- BaSrAl3GaO8 (P3): r2SCAN+D4 (remark: doubtful: the cell and its end members may not have kept one structure) formation energy referenced to the P-31m phases of BaSrAl4O8 and BaSrGa4O8 1.089 meV per atom
- Pt2NiAl (P4/mmm): r2SCAN+rVV10 electronic density of states near the Fermi level (within about 0.2 eV) 0.845 states/eV per atom, average vF 3.010 10⁵ m/s